Calculated properties

the reaction Mo((CH3)3CN)2(N(CH3)2)2(g) + Zn(C2H5)2(g) → Mo(s) + Zn(g) + 2 CH3C(CH2)CH3(g) + 2 C2H4(g) + 4 HCN(g) + 6 H2(g) was studied in ωB97M-V with measured sublimation enthalpies (remark: this method missed its lab check), where its reaction enthalpy ΔH at T = 298 K equals 7.81 eV.